Calculated properties

compound	case	method	remark	result
OH-terminated α-cristobalite SiO₂(101) bearing 4.9 single Si–OH groups per square nanometer	C atom (bonded to 3 H and C; one of 3 alike) of intact adsorbed AlEt3, at a coverage of 0.61/nm²	PBEsol ΔSCF on r²SCAN+rVV10 geometries	not checked against measurements	shift in carbon 1s binding energy from that of carbon bonded to 3 H and one C in the gas-phase AlEt3 monomer -0.95 eV
the Si vacancy on Si/Zr-terminated CrB-type ZrSi(001)	ideal cut	RPBE + transition-state theory with r²SCAN vibrations	the same calculation in r2SCAN missed its lab check on pure metals' adatoms; may depend on the cell's size; this ideal face wouldn't be stable in equilibrium	log10 of the in-plane defect diffusivity perpendicular to [100] in cm²/s at 300 °C -23.5; log10 of the mass-transfer surface diffusivity δs·Ds in cm^3/s across [100] at 100 °C, stoichiometric composition -65.5; log10 of the mass-transfer surface diffusivity δs·Ds in cm^3/s across [100] at 300 °C, stoichiometric composition -45.3; log10 of the mass-transfer surface diffusivity δs·Ds in cm^3/s across [100] at 400 °C, stoichiometric composition -39.7